Calculated properties

compound & space group & system & theory & remark & result \\
\hline
Br10Cu3Rb4 & No. 139 & - & r2SCAN+rVV10 & has imaginary modes; may be too low, without LO-TO splitting & maximum phonon frequency 182 1/cm \\
ordered SnSe0.2S0.8 & No. 12 & holes & r2SCAN + SOC & The undoped crystal's own electrons and holes change the coefficient by 10 μV/K or more up to 10¹⁹ per cm³ at 300 K, up to 10²⁰ at 600 K and up to 10²⁰ at 900 K, and the second set's often at heavier doping and lower temperature too. Those values, of which some even have their sign reversed, hang on the gap, and on giving electrons and holes the same relaxation time. r2SCAN usually makes a gap too narrow. HSE06 gives these bands a gap of 0.13 eV & S (900 K, doping 1e+18 cm⁻³) -16 μV/K; S (900 K, doping 1e+19 cm⁻³) 4 μV/K; S (900 K, doping 1e+20 cm⁻³) 128 μV/K; S (900 K, doping 1e+21 cm⁻³) 89 μV/K \\
strontium zinc tungstate & No. 14 & at 600 K & r²SCAN & - & grain-interior phonon thermal conductivity parallel to a at 100 nm grain size 1.7 W m⁻¹ K⁻¹; lattice contribution to the thermal conductivity along b within one grain of size 100 nm 1.6 W m⁻¹ K⁻¹; c-axis κph within one 100 nm crystallite 1.6 W m⁻¹ K⁻¹ \\
NiO6U2 & No. 150 & at 600 K & r2SCAN+U & - & lattice heat conductivity 3.0 W m⁻¹ K⁻¹; lattice thermal conductivity κl in the absence of isotopic disorder 3.0 W m⁻¹ K⁻¹; lattice thermal conductivity of a polycrystal with 100 nm grains 2.4 W m⁻¹ K⁻¹; phonon thermal diffusivity 1.0 mm²/s; CV 2.96 MJ/(m³ K); heat-capacity-weighted anharmonic linewidth (% of frequency) 4.2 \\